Simulation summary

Compound, Space group, Case, Functional, Remark, Result, experimental value
rhombohedral Zr4PbSe8, "R-3m, rhombohedral", -, r2SCAN+rVV10, -, modulus of rigidity 26 GPa; E-modulus 65 GPa, -
tetragonal ordered Ga0.25Al0.75As (102), "I-42m, tetragonal", -, r2SCAN, "on (102), next to Al and As", "dissociation barrier of adsorbed H2 (r2SCAN) 0.80 eV; activation barrier Ea for dissociative adsorption of H2(g) calculated with the r2SCAN functional 0.744 eV; energy of dissociatively adsorbed H2 with adjacent fragments, using the r²SCAN functional -0.19 eV; transition-state energy ETS for dissociative adsorption of H2 (r²SCAN) 0.74 eV", -
rhombohedral potassium metathioborate, "R-3c, rhombohedral", -, r2SCAN+rVV10, -, modulus of rigidity 7 GPa; E-modulus 18 GPa, -
orthorhombic SnRh4Sb, "Pmc21, orthorhombic", -, r2SCAN, -, volume 15.9 A^3/atom, -
KBiO2, C2/c, -, HSEsol, -, theoretical minimum direct band gap 2.66 eV; theoretical band gap including spin-orbit coupling 2.65 eV; density ρ 6.25 g/cc; energy above the lowest-energy combination of other phases -41 meV atom⁻¹, -
orthorhombic RuFeEr, "Imma, orthorhombic", -, r2SCAN+rVV10, -, volume 16.6 A^3/atom, -
orthorhombic Zn2PtCa, "Cmcm, orthorhombic", -, r2SCAN, -, volume 18.9 A^3/atom, -
orthorhombic Sc3ThP4 (010), "Cmmm, orthorhombic", -, r2SCAN+rVV10, -, surface energy per unit area 1.03 J m⁻², -
cubic ZnNi4Sc, "F-43m, cubic", -, r2SCAN+rVV10, -, modulus of rigidity 78 GPa; E-modulus 204 GPa, -
LiTaO3, Pnma, -, HSE06, -, theoretical band gap 4.27 eV, LiTaO3 (R3c): band gap = 4.6 eV
tetragonal AlBa3O5, "I4/mcm, tetragonal", -, r2SCAN, -, E_f -2.85 eV per atom, -
magnesium scandium sulfide thiospinel (100), -, -, r2SCAN+rVV10, -, electron affinity χ from a semilocal functional 4.04 eV; IE (semilocal DFT) 6.00 eV, -
cubic ZrHf2N4, "Fd-3m, cubic", -, r2SCAN, -, modulus of rigidity 95 GPa; E-modulus 250 GPa, -
orthorhombic Ge2ON2, "Cmc21, orthorhombic", -, HSE06, -, theoretical band gap 4.37 eV, -
rhombohedral SnCu6Pd12, "R-3, rhombohedral", -, r2SCAN, -, modulus of rigidity 47 GPa; E-modulus 130 GPa, -
Ba2Zn2(AsO4)2(TeO3), P21/c, -, "r2SCAN+U, at the ground state's structure", -, estimated depth of the Ce³⁺ 5d level below the conduction band edge 0.32 eV, -
Zr5Sb3S, P63/mcm, (10-12) surface, r2SCAN, -, surface energy per unit area 1.13 J m⁻², -
cubic Al3Si, "Pm-3m, cubic", -, r2SCAN, -, E_f 0.15 eV per atom, -
orthorhombic MoThSi2, "Pnma, orthorhombic", -, r2SCAN+rVV10, -, density ρ 8.41 g/cc; energy above the lowest-energy combination of other phases -24 meV atom⁻¹; E_coh per atom 6.11 eV per atom; density of states at the Fermi level 0.40 per eV per atom, -
monoclinic WEr2O6, "P2/c, monoclinic", -, r2SCAN, -, modulus of rigidity 86 GPa; E-modulus 222 GPa, -
tetragonal GaCu2BSe4, "I-4, tetragonal", -, r2SCAN+rVV10, -, theoretical band gap 1.35 eV, -
hexagonal ordered MoTe1.5Se0.5, "P63/mmc, hexagonal", -, r2SCAN+rVV10, -, compression modulus 41 GPa, -
orthorhombic GaNb3N, "Cmcm, orthorhombic", -, r2SCANh, -, volume 14.4 A^3/atom, -
hexagonal AlZr35, "P-6m2, hexagonal", no spin, r2SCAN, -, volume 23.3 A^3/atom, -